DFT results

Crystal & Symmetry & Functional & Formation enthalpy [eV per atom] \\
\hline
OsLa3I3 & I4132, #214 & r²SCAN+rVV10 & -1.21 \\